We ran DFT-HSE06 on orthorhombic LaNb2O7Rb (space group No. 74) and found that its calculated E_g is 3.4 eV.
We ran DFT-HSE06 on RaCuCmS3 (space group Cmcm) and found that its calculated E_g is 2.2 eV.
We ran DFT-HSE06 on K5Pu3O12 (space group P-62m) and found that its calculated E_g is 0.0 eV.
We ran DFT-HSE06 on rhombohedral H6Li4Os (space group No. 167) and found that its calculated E_g is 4.0 eV.
When EuRuGe (space group P4/nmm) is calculated with DFT-r2SCAN, the calculated E_g is 0.0 eV.
We ran DFT-HSE06 on Ra2MgAs2 (space group Ibam) and found that its calculated E_g is 1.3 eV.
We ran DFT-HSE06 on Cs3Sr2PaSe6 (space group C2/m) and found that its calculated E_g is 3.0 eV.
We ran DFT-r2SCAN on tetragonal Mo4RhTa5 (space group No. 123) and found that its calculated E_g is 0.0 eV.
When orthorhombic Hg3S2Tl2 (space group No. 65) is calculated with DFT-HSE06, the calculated E_g is 0.7 eV.
When orthorhombic Cl2F2Tc (space group No. 71) is calculated with r2SCAN+rVV10, the calculated E_g is 1.2 eV.
We ran DFT-r2SCAN on tetragonal NiP2RhSr (space group No. 119) and found that its calculated E_g is 0.0 eV.
We ran r2SCAN+U on trigonal F6LiMoPb (space group No. 163) and found that its calculated E_g is 3.8 eV.